Relaxed structures from a DFT study of interstitial O near the interface of amorphous Al2O3 on amorphous In3GaZn2O8

They can include metastable forms and reference structures, such as a clean host or a free molecule. Learned potentials proposed many of the starting structures, and made any amorphous part.

A periodic cell (Al52Ga10In30O159Zn20, charge -2), relaxed in r2SCAN:
271
Lattice="11 0 0 0 11 0 0 0 26.1985" pbc="T T T"
O 0.35 10.07 0.214
O 7.546 9.456 0.258
In 8.243 3.501 0.395
In 2.541 3.74 0.648
O 5.55 7.152 0.629
Zn 6.938 0.232 0.798
Zn 3.576 0.347 0.766
O 9.234 5.168 0.996
Ga 5.729 5.252 1.052
In 3.473 7.448 1.103
In 9.406 9.103 1.115
O 5.947 3.165 1.153
O 1.325 7.726 1.155
O 3.849 5.213 1.411
In 0.103 6.012 1.443
O 9.172 2.223 1.707
Zn 0.048 2.38 1.665
O 3.264 9.681 1.724
O 3.268 2.039 1.894
Zn 1.327 9.708 1.999
O 1.029 3.962 2.289
O 5.875 0.09 2.412
O 9.501 7.463 2.408
O 0.867 0.759 2.636
O 8.892 10.506 2.61
O 6.549 5.626 2.735
Zn 8.481 5.722 2.716
In 5.307 2.088 2.812
O 3.987 7.262 3.152
Zn 4.141 5.193 3.421
Ga 2.348 1.563 3.486
Zn 8.884 2.717 3.535
In 4.333 9.508 3.521
Ga 10.333 0.029 3.644
O 0.624 6.51 3.611
O 0.266 9.392 3.685
O 7.158 1.972 3.923
O 9.462 4.5 4.008
O 3.704 0.497 4.217
O 4.721 3.531 4.194
Ga 10.227 7.694 4.16
O 6.172 8.961 4.236
In 7.302 10.722 4.171
Zn 2.369 7.151 4.311
In 0.667 4.47 4.367
In 6.443 6.905 4.544
O 10.031 1.517 4.632
O 2.689 5.312 4.831
O 1.794 2.612 4.89
O 8.544 7.15 4.963
O 3.014 8.814 5.12
Zn 1.2 9.368 5.486
In 6.34 2.901 5.626
O 6.85 5 5.648
O 8.928 10.187 5.551
O 6.45 0.546 6.031
Zn 4.388 0.555 6.032
O 10.857 7.996 5.959
In 8.96 4.995 6.051
In 3.174 3.935 6.222
O 5.192 6.936 6.231
O 0.1 4.904 6.349
In 9.151 1.058 6.525
Zn 1.189 1.624 6.513
O 4.55 2.415 6.633
O 8.126 2.981 6.786
O 1.126 10.718 6.818
In 8.917 8.442 6.886
In 4.029 8.369 7.044
Zn 5.901 5.502 7.31
Zn 0.281 6.532 7.428
O 10.614 2.088 7.458
O 9.138 6.413 7.603
O 4.367 10.376 7.578
O 2.136 2.874 7.735
O 2.004 8.033 7.666
O 7.189 8.817 7.998
O 4.171 4.765 8.057
In 6.463 10.825 8.081
Ga 0.964 9.555 8.224
O 8.403 0.608 8.472
In 3.995 2.56 8.725
O 10.217 9.138 8.722
In 7.807 2.807 8.908
O 6.793 4.829 8.938
O 5.959 1.782 8.984
In 0.356 3.111 9.036
O 4.496 8.061 9.187
Zn 8.597 5.636 9.27
O 0.486 6.623 9.426
Zn 2.359 7.458 9.514
O 9.46 3.923 9.749
O 3.259 1.016 9.878
O 1.787 9.675 9.881
In 3.942 10.072 9.877
In 4.81 5.277 10.021
In 6.636 8.22 9.963
O 6.067 10.25 10.229
In 9.261 0.131 10.329
Ga 10.304 7.946 10.274
O 10.862 1.44 10.367
O 1.732 3.885 10.359
O 8.519 7.218 10.408
Zn 1.528 0.548 10.618
O 4.51 3.333 10.742
O 7.975 1.788 10.937
Zn 5.95 1.733 10.972
O 3.148 6.46 10.953
O 6.006 6.503 11.181
O 9.796 9.509 11.482
Ga 2.866 3.054 11.628
In 1.23 5.586 11.558
In 9.35 3.075 11.878
O 0.057 7.321 11.882
O 3.718 9.543 12.037
Zn 7.913 6.372 12.138
O 2.095 1.505 12.264
In 4.499 7.503 12.296
O 10.868 4.319 12.57
O 7.941 4.514 12.598
O 5.293 1.265 12.687
O 6.282 8.616 12.652
O 2.744 4.444 12.811
Zn 5.507 10.377 12.753
Ga 10.114 8.528 13.1
O 10.026 1.478 13.244
Ga 0.842 1.439 13.573
O 8.69 7.422 13.601
In 2.437 9.365 13.67
O 3.442 7.495 14.037
Ga 5.847 2.071 14.215
O 5.631 3.92 14.193
O 0.645 8.375 14.187
Al 7.512 4.203 14.28
Al 0.073 4.286 14.299
Zn 3.851 4.687 14.258
O 7.661 2.413 14.503
In 7.247 8.647 14.539
O 1.379 10.964 14.512
O 6.299 10.517 14.646
O 9.351 9.853 14.714
O 0.916 2.822 14.757
O 1.188 5.484 14.912
O 9.469 4.502 15.048
In 9.11 1.009 15.139
O 7.257 5.62 15.411
Al 0.776 7.111 15.371
O 3.111 9.421 15.728
O 5.189 1.602 15.932
O 4.011 5.783 15.898
Al 3.711 7.681 15.901
O 5.639 7.687 15.909
Al 8.939 5.921 15.999
O 10.154 7.221 16.073
Al 9.729 8.986 16.245
Al 1.805 10.515 16.227
Al 6.095 0.093 16.273
O 2.925 3.506 16.308
Al 5.739 5.854 16.396
Al 1.186 2.602 16.518
Al 2.26 5.196 16.551
O 2.016 7.089 16.585
O 8.039 8.546 16.625
O 10.325 1.992 16.674
O 7.781 0.396 16.768
O 2.017 1.107 16.9
O 0.265 9.732 16.915
Al 4.457 2.892 16.96
O 0.53 4.212 17.148
O 5.669 4.188 17.248
Al 9.735 3.515 17.414
O 5.471 9.886 17.39
Al 6.497 8.295 17.466
O 8.854 5.111 17.582
O 7.975 2.855 17.842
O 3.998 7.766 17.916
O 6.611 6.416 17.955
Al 7.215 4.433 18.116
Al 7.885 1.195 18.331
O 2.569 10.239 18.252
O 2.503 5.26 18.365
Al 4.087 9.43 18.366
O 4.169 2.017 18.456
Al 2.51 1.113 18.722
Al 0.8 9.608 18.659
Al 2.663 6.954 18.774
O 1.389 2.53 18.854
Al 1.081 4.351 19.03
O 6.442 0.605 19.191
O 10.116 3.442 19.227
O 1.298 7.996 19.162
O 6.787 8.569 19.241
O 10.12 9.08 19.276
O 9.288 0.854 19.369
O 0.007 5.728 19.454
O 0.74 0.179 19.588
Al 10.842 1.833 19.566
Al 7.177 6.833 19.666
O 7.439 4.742 19.876
Al 9.39 5.024 19.93
Al 10.638 7.423 19.891
Al 5.04 1.562 19.964
O 8.886 6.803 20.021
O 4.505 9.403 20.159
Al 6.352 10.014 20.295
Al 9.45 10.333 20.27
O 3.316 0.899 20.421
O 3.376 6.796 20.453
O 1.807 4.297 20.874
O 5.894 6.424 20.858
O 5.861 2.86 20.964
O 7.941 10.209 21.088
Al 4.761 7.784 21.238
O 0.393 1.888 21.309
Al 6.096 4.67 21.296
O 5.535 0.394 21.409
Al 0.914 0.177 21.473
Al 3.763 10.507 21.491
O 9.778 4.649 21.637
Al 2.898 5.518 21.559
O 0.095 7.438 21.62
O 2.055 9.827 21.574
O 10.373 10.391 21.757
O 6.111 8.799 21.977
Al 1.341 3.102 22.076
O 4.316 4.607 22.182
Al 6.449 1.716 22.291
Al 1.659 8.142 22.373
Al 0.064 5.756 22.512
O 3.586 8.224 22.571
O 8.121 2.269 22.682
Al 7.509 9.561 22.665
O 7.139 4.848 22.825
O 1.847 6.29 22.759
O 2.735 2.417 22.997
Al 8.764 4.053 22.956
O 0.602 4.038 23.33
O 3.94 10.902 23.311
Al 10.409 9.979 23.449
O 0.979 0.407 23.457
Al 4.098 3.435 23.502
O 8.93 8.887 23.488
O 7.003 0.071 23.595
O 5.545 2.41 23.684
O 9.819 5.893 23.799
Al 2.615 0.87 23.882
O 0.706 8.786 23.864
O 4.954 6.392 24.131
Al 8.47 1.448 24.25
Al 6.513 5.739 24.243
Al 4.103 7.871 24.201
Al 9.213 7.372 24.44
Al 5.374 10.775 24.354
O 9.787 0.303 24.578
O 9.292 3.351 24.586
O 5.35 9.069 24.813
O 7.514 7.092 24.851
Al 0.019 3.857 24.963
O 3.965 3.396 25.289
O 2.784 8.037 25.343
Al 0.492 0.611 25.366
O 2.314 0.657 25.562
Al 5.638 2.583 25.593
O 6.563 4.579 25.581
Al 0.987 8.406 25.633
O 7.418 1.769 25.656
O 5.146 0.752 25.82
O 10.223 7.786 25.816
Al 6.516 8.196 25.835
O 0.393 2.332 25.875
O 0.989 4.949 25.969

A periodic cell (Al52Ga10In30O159Zn20, charge -2), relaxed in r2SCAN:
271
Lattice="11 0 0 0 11 0 0 0 26.1985" pbc="T T T"
O 0.393 10.136 0.191
In 8.314 3.506 0.3
O 7.527 9.444 0.251
In 2.53 3.74 0.599
O 5.575 7.108 0.619
Zn 6.907 0.203 0.844
Zn 3.572 0.372 0.773
O 9.267 5.189 0.981
Ga 5.732 5.212 1.06
In 3.493 7.442 1.091
In 9.383 9.135 1.135
O 5.944 3.161 1.15
O 1.343 7.767 1.176
O 3.847 5.202 1.405
In 0.12 6.052 1.444
Zn 0.032 2.483 1.583
O 9.163 2.272 1.71
O 3.281 9.696 1.718
O 3.281 2.063 1.905
Zn 1.343 9.748 1.957
O 1.03 4.016 2.272
O 9.398 7.499 2.445
O 5.839 0.114 2.451
O 0.852 0.84 2.549
O 8.832 10.564 2.57
Zn 8.466 5.698 2.687
In 5.312 2.124 2.821
O 6.538 5.604 2.75
O 3.935 7.264 3.151
Zn 4.09 5.19 3.407
Ga 10.328 0.133 3.488
Ga 2.333 1.574 3.467
Zn 8.836 2.75 3.534
O 0.548 6.536 3.617
O 0.221 9.47 3.609
In 4.289 9.482 3.554
O 7.136 1.978 3.958
O 9.425 4.519 4.025
O 3.583 0.424 4.25
O 4.693 3.549 4.211
Ga 10.142 7.735 4.154
O 6.16 8.918 4.165
In 7.263 10.704 4.191
In 0.629 4.455 4.331
Zn 2.299 7.146 4.276
O 9.998 1.509 4.602
In 6.418 6.879 4.562
O 2.641 5.316 4.823
O 1.757 2.607 4.871
O 8.508 7.136 5.063
O 2.943 8.752 5.174
Zn 1.15 9.475 5.369
O 8.822 10.143 5.612
In 6.318 2.889 5.665
O 6.833 4.996 5.683
O 10.806 8.111 5.891
Zn 4.339 0.502 6.044
O 6.375 0.483 6.02
In 8.938 5.004 6.099
In 3.165 3.918 6.189
O 0.087 4.875 6.312
O 5.205 6.991 6.281
In 9.148 1.043 6.489
Zn 1.196 1.603 6.511
O 4.513 2.375 6.598
O 8.142 2.966 6.76
O 1.199 10.679 6.823
In 8.85 8.415 6.937
Zn 0.346 6.592 7.109
In 3.863 8.273 7.106
Zn 5.901 5.542 7.349
O 10.624 2.001 7.484
O 4.335 10.301 7.573
O 2.131 2.861 7.705
O 9.336 6.426 7.7
O 1.752 7.811 7.766
O 4.187 4.738 8.027
In 6.444 10.72 8.066
Ga 0.94 9.508 8.195
O 7.249 8.73 8.259
O 8.369 0.561 8.39
In 4.002 2.549 8.695
O 10.177 9.187 8.748
O 5.966 1.73 8.889
In 7.797 2.801 8.886
O 6.86 4.817 8.901
In 0.378 3.05 9.067
O 4.183 8.056 9.197
Zn 8.615 5.632 9.357
O 9.481 3.873 9.738
Zn 2.317 7.486 9.733
O 1.755 9.683 9.837
O 3.267 1.046 9.927
In 3.932 10.075 9.853
In 4.771 5.241 10.023
In 9.313 0.096 10.163
O 6.047 10.28 10.234
O 10.883 1.379 10.348
O 1.858 3.772 10.317
O 0.55 6.838 10.331
Ga 10.259 8.094 10.308
In 6.825 8.267 10.35
O 8.686 7.145 10.609
Zn 1.523 0.47 10.661
O 4.611 3.265 10.685
Zn 5.96 1.581 10.889
O 7.977 1.677 10.861
O 3.147 6.302 11.067
O 5.919 6.538 11.059
O 9.97 9.56 11.486
Ga 2.989 2.821 11.569
In 1.336 5.306 11.739
In 9.323 2.858 11.91
O 3.735 9.563 11.989
O 2.142 1.331 12.302
In 4.474 7.479 12.256
O 0.127 3.582 12.521
Zn 9.054 6.229 12.478
O 6.279 8.648 12.546
O 8.173 4.53 12.608
O 5.324 1.29 12.678
O 2.868 4.154 12.822
Zn 5.482 10.397 12.774
O 9.971 1.192 13.231
O 10.912 6.021 13.212
Ga 10.048 9.155 13.331
Ga 0.79 1.532 13.518
O 8.764 7.827 13.497
In 2.497 9.534 13.654
O 0.705 8.442 13.755
O 3.448 7.6 13.991
Ga 5.895 2.136 14.182
O 5.712 3.979 14.179
Al 0.077 4.318 14.167
Al 7.6 4.242 14.266
Zn 3.82 4.568 14.34
O 1.325 0.019 14.532
O 7.719 2.433 14.463
In 7.129 8.514 14.523
O 6.301 10.43 14.637
O 0.727 2.765 14.848
Al 0.759 6.939 14.785
O 1.397 5.253 14.902
O 9.486 9.994 14.891
O 9.48 4.48 15.048
In 9.195 1.111 15.238
O 7.319 5.72 15.356
O 3.157 9.525 15.721
O 10.236 7.2 15.821
Al 3.615 7.719 15.845
O 5.216 1.616 15.886
O 4.033 5.824 15.868
O 5.649 7.715 15.912
Al 9.013 5.927 15.995
Al 6.105 0.089 16.234
O 1.913 7.159 16.228
Al 1.789 10.555 16.212
O 2.94 3.534 16.321
Al 5.756 5.88 16.349
Al 9.822 8.907 16.279
Al 2.255 5.295 16.492
Al 1.183 2.64 16.551
O 8.118 8.477 16.622
O 7.766 0.432 16.764
O 2.017 1.132 16.926
O 10.317 1.973 16.858
Al 4.478 2.901 16.936
O 0.306 9.723 16.95
O 0.496 4.226 17.208
O 5.699 4.207 17.197
O 5.516 9.887 17.393
Al 9.743 3.547 17.48
Al 6.562 8.31 17.458
O 8.861 5.147 17.581
O 7.97 2.885 17.875
O 3.9 7.793 17.856
O 6.604 6.427 17.954
Al 7.22 4.47 18.109
Al 7.893 1.213 18.331
O 2.465 5.356 18.308
Al 4.101 9.443 18.331
O 2.594 10.27 18.301
O 4.197 2.029 18.438
Al 2.526 1.136 18.72
Al 0.835 9.62 18.674
Al 2.692 6.984 18.849
O 1.405 2.558 18.883
Al 1.096 4.386 19.016
O 6.46 0.604 19.213
O 1.312 8 19.187
O 6.818 8.574 19.238
O 10.092 3.464 19.302
O 10.141 9.084 19.295
O 9.276 0.867 19.399
O 0.016 5.731 19.534
O 0.733 0.191 19.604
Al 10.841 1.847 19.553
Al 7.193 6.84 19.666
Al 5.051 1.557 19.939
O 7.445 4.763 19.881
Al 10.651 7.438 19.925
Al 9.398 5.039 20.006
O 8.896 6.818 20.057
O 4.532 9.4 20.151
Al 6.376 10.016 20.294
Al 9.469 10.345 20.281
O 3.348 0.911 20.419
O 3.431 6.794 20.467
O 1.868 4.31 20.849
O 5.868 2.868 20.935
O 5.916 6.435 20.866
O 7.961 10.189 21.105
Al 4.793 7.799 21.248
O 0.399 1.908 21.315
Al 6.097 4.683 21.281
O 5.55 0.385 21.431
Al 0.914 0.198 21.475
Al 3.774 10.508 21.491
Al 2.94 5.519 21.567
O 2.062 9.851 21.583
O 9.73 4.705 21.744
O 0.117 7.455 21.651
O 10.384 10.402 21.778
Al 1.39 3.11 22.046
O 6.135 8.781 21.988
Al 6.409 1.741 22.247
O 4.348 4.6 22.18
Al 1.684 8.164 22.389
Al 0.134 5.778 22.54
O 3.613 8.258 22.571
O 8.104 2.147 22.702
O 1.916 6.326 22.748
Al 7.553 9.49 22.663
O 7.134 4.785 22.812
Al 8.695 3.879 22.904
O 2.773 2.405 22.965
O 0.694 4.08 23.288
O 3.942 10.895 23.33
O 0.985 0.421 23.48
Al 4.119 3.426 23.496
O 8.985 8.853 23.494
Al 10.453 9.98 23.466
O 5.56 2.387 23.677
O 7.026 10.952 23.663
Al 2.626 0.887 23.889
O 0.745 8.797 23.884
O 10.166 5.976 24.01
O 4.999 6.386 24.105
Al 8.322 1.188 24.231
Al 6.547 5.706 24.234
Al 4.112 7.844 24.195
Al 5.365 10.725 24.377
O 9.28 3.54 24.549
Al 9.295 7.374 24.492
O 9.782 0.282 24.588
O 7.575 7.051 24.835
O 5.35 9.026 24.828
Al 10.977 4.126 24.885
O 3.991 3.401 25.276
O 2.8 8.027 25.347
Al 0.483 0.716 25.355
O 2.316 0.793 25.579
Al 5.656 2.576 25.597
O 6.575 4.549 25.573
O 7.43 1.749 25.651
Al 1.01 8.448 25.652
O 5.157 0.736 25.825
O 0.345 2.466 25.808
Al 6.54 8.151 25.821
O 10.233 7.863 25.889
O 1.055 5.04 25.974

A periodic cell (Al52Ga10In30O159Zn20), relaxed in r2SCAN:
271
Lattice="11 0 0 0 11 0 0 0 26.1985" pbc="T T T"
O 7.543 9.481 0.241
O 0.335 10.076 0.203
In 8.246 3.527 0.385
In 2.557 3.742 0.64
O 5.55 7.17 0.625
Zn 6.935 0.243 0.799
Zn 3.599 0.338 0.763
O 9.229 5.186 1.007
Ga 5.734 5.278 1.04
O 5.979 3.196 1.145
In 3.47 7.455 1.092
In 9.402 9.118 1.066
O 1.318 7.741 1.152
O 3.857 5.217 1.416
In 0.09 6.038 1.401
Zn 0.048 2.409 1.619
O 9.179 2.239 1.698
O 3.276 9.675 1.731
O 3.298 2.028 1.916
Zn 1.339 9.723 1.952
O 1.046 3.962 2.263
O 5.858 0.109 2.427
O 9.452 7.498 2.394
O 0.865 0.785 2.57
O 8.863 10.518 2.573
Zn 8.464 5.731 2.711
In 5.339 2.122 2.785
O 6.53 5.63 2.751
O 3.939 7.26 3.157
Zn 4.125 5.177 3.417
Ga 10.327 0.088 3.524
Ga 2.345 1.532 3.475
Zn 8.869 2.725 3.52
O 0.572 6.5 3.6
O 0.253 9.436 3.633
In 4.288 9.449 3.559
O 7.164 1.965 3.939
O 9.444 4.5 4.004
Ga 10.205 7.732 4.102
In 7.271 10.698 4.139
O 4.709 3.513 4.21
O 6.152 8.925 4.224
O 3.549 0.355 4.279
In 0.65 4.422 4.304
Zn 2.312 7.108 4.271
O 10.046 1.513 4.607
In 6.42 6.88 4.559
O 2.654 5.275 4.819
O 1.772 2.561 4.896
O 8.548 7.126 4.99
O 2.94 8.702 5.211
Zn 1.183 9.491 5.378
In 6.316 2.868 5.63
O 8.868 10.171 5.552
O 6.864 4.981 5.67
O 10.857 8.085 5.89
Zn 4.326 0.478 6.042
O 6.364 0.493 5.992
In 8.964 4.984 6.048
In 3.139 3.868 6.188
O 5.139 6.88 6.234
O 0.112 4.827 6.299
In 9.155 1.049 6.472
Zn 1.175 1.58 6.54
O 4.515 2.35 6.619
O 8.13 2.948 6.763
In 8.893 8.406 6.81
O 1.194 10.642 6.878
Zn 0.393 6.551 7.059
In 3.872 8.209 7.089
Zn 5.869 5.455 7.305
O 10.613 1.955 7.547
O 9.366 6.424 7.638
O 4.327 10.25 7.593
O 2.114 2.837 7.75
O 1.773 7.74 7.88
O 7.159 8.732 7.903
O 4.164 4.694 8.048
In 6.44 10.754 8.006
Ga 0.916 9.45 8.223
O 8.358 0.543 8.387
In 3.993 2.51 8.698
O 10.157 9.149 8.802
In 7.789 2.77 8.868
O 6.819 4.835 8.916
O 5.955 1.697 8.961
In 0.367 3.025 9.118
Zn 8.664 5.568 9.222
O 4.399 7.927 9.167
O 9.439 3.842 9.735
Zn 2.222 7.506 9.847
In 6.555 8.04 9.77
O 1.808 9.614 9.847
In 3.946 10.038 9.806
O 3.271 1.001 9.931
In 4.706 5.253 10.01
In 9.303 0.081 10.157
O 6.083 10.062 10.205
O 10.887 1.338 10.405
O 1.787 3.804 10.41
O 8.463 7.166 10.384
Ga 10.104 8.041 10.356
O 0.474 6.894 10.627
Zn 1.539 0.443 10.656
O 4.571 3.282 10.709
O 7.97 1.662 10.894
Zn 5.954 1.808 10.968
O 3.17 6.355 11.083
O 5.988 6.462 11.144
O 9.877 9.531 11.518
Ga 2.947 2.851 11.592
In 1.362 5.362 11.897
O 3.806 9.449 11.935
In 9.216 2.892 11.975
Zn 7.816 6.241 12.079
O 2.135 1.34 12.306
In 4.56 7.437 12.344
Zn 5.721 10.252 12.317
O 10.802 3.999 12.516
O 5.378 1.069 12.613
O 7.86 4.431 12.678
O 6.405 8.531 12.747
O 2.869 4.167 12.857
O 9.283 7.335 13.156
Ga 10.106 9.071 13.299
O 10.063 1.321 13.352
Ga 0.889 1.451 13.627
In 2.621 9.509 13.66
O 0.764 8.445 13.765
O 0.907 5.697 14.042
O 3.497 7.573 14.031
O 5.5 3.537 14.194
Al 0.004 4.226 14.243
O 8.28 6.934 14.181
Ga 5.907 1.655 14.271
Al 7.209 4.029 14.273
O 7.685 2.302 14.446
Zn 3.765 4.279 14.468
O 1.402 10.955 14.56
In 7.076 8.705 14.692
O 1.002 2.876 14.77
O 9.316 9.826 14.785
O 6.338 10.655 14.777
Al 0.753 7.128 14.975
In 9.175 1.09 15.277
O 9.588 4.407 15.272
O 7.138 5.341 15.506
Al 8.88 5.982 15.823
O 3.121 9.401 15.754
O 4.029 5.749 15.894
O 10.217 7.267 15.875
Al 3.662 7.634 15.873
O 5.638 7.657 15.972
O 5.265 1.558 16.091
O 1.941 6.923 16.23
O 3.018 3.522 16.32
Al 9.752 8.932 16.34
Al 1.85 10.524 16.272
Al 6.189 0.102 16.484
Al 5.699 5.822 16.482
Al 1.251 2.645 16.564
O 10.423 2.082 16.723
Al 2.378 5.219 16.703
O 8.056 8.519 16.682
O 7.911 0.386 16.869
O 2.075 1.133 16.893
O 0.276 9.748 16.909
Al 4.528 2.867 17.04
O 0.692 4.361 17.02
Al 9.787 3.723 17.207
O 5.64 4.2 17.393
O 5.504 9.816 17.45
O 8.873 5.287 17.533
Al 6.529 8.252 17.543
O 8.045 2.948 17.732
O 3.854 7.745 17.881
O 6.586 6.433 18.004
Al 7.278 4.508 18.083
O 2.579 10.255 18.234
Al 7.934 1.33 18.363
Al 4.067 9.399 18.361
O 4.143 2.033 18.52
O 2.548 5.328 18.458
Al 2.506 1.133 18.741
Al 0.813 9.654 18.659
O 1.423 2.613 18.764
Al 2.679 6.985 18.96
O 6.452 0.676 19.13
O 10.195 3.567 19.096
Al 1.078 4.414 19.052
O 1.306 8.042 19.161
O 6.813 8.563 19.292
O 10.128 9.149 19.263
O 9.308 0.966 19.405
O 0.045 5.812 19.45
O 0.774 0.261 19.52
Al 10.859 1.928 19.486
Al 7.203 6.828 19.723
O 7.49 4.776 19.863
Al 9.428 5.079 19.9
Al 10.639 7.487 19.909
Al 5.04 1.584 19.995
O 8.913 6.852 20.052
O 4.51 9.397 20.149
Al 6.357 10.037 20.285
Al 9.452 10.413 20.258
O 3.287 0.908 20.46
O 3.407 6.828 20.558
O 1.817 4.348 20.89
O 5.912 6.427 20.893
O 5.893 2.87 20.977
O 7.945 10.269 21.069
O 0.42 1.952 21.238
Al 6.123 4.669 21.307
Al 4.81 7.805 21.301
Al 0.946 0.241 21.424
O 5.548 0.404 21.374
O 2.035 9.843 21.538
Al 3.755 10.493 21.497
O 9.821 4.662 21.598
Al 2.92 5.528 21.636
O 0.119 7.477 21.626
O 10.398 10.457 21.722
O 6.142 8.829 21.987
Al 1.348 3.131 22.073
O 4.339 4.61 22.208
Al 6.489 1.712 22.302
Al 1.67 8.185 22.383
Al 0.081 5.786 22.495
O 3.601 8.318 22.585
O 8.152 2.311 22.682
Al 7.536 9.61 22.653
O 7.162 4.873 22.824
O 1.858 6.335 22.796
O 2.734 2.448 23.006
Al 8.807 4.12 22.951
O 0.608 4.072 23.323
O 3.957 10.94 23.297
O 0.991 0.454 23.423
Al 10.436 10.035 23.413
Al 4.118 3.429 23.509
O 8.96 8.931 23.464
O 7.002 0.11 23.567
O 5.561 2.409 23.687
O 9.784 5.907 23.745
Al 2.625 0.891 23.872
O 0.721 8.839 23.86
O 4.97 6.451 24.092
Al 6.52 5.775 24.225
Al 4.106 7.921 24.209
Al 8.523 1.523 24.253
Al 5.386 10.81 24.348
Al 9.214 7.401 24.401
O 9.81 0.34 24.567
O 9.32 3.375 24.592
O 7.52 7.131 24.834
O 5.342 9.11 24.829
Al 0.051 3.861 24.955
O 3.983 3.4 25.297
O 2.779 8.048 25.345
Al 0.509 0.618 25.353
O 2.329 0.629 25.551
O 7.438 1.795 25.647
Al 5.662 2.594 25.586
O 6.566 4.618 25.572
Al 0.987 8.419 25.616
O 5.168 0.771 25.832
O 10.234 7.772 25.79
Al 6.513 8.219 25.824
O 0.441 2.342 25.857
O 1 4.962 25.964
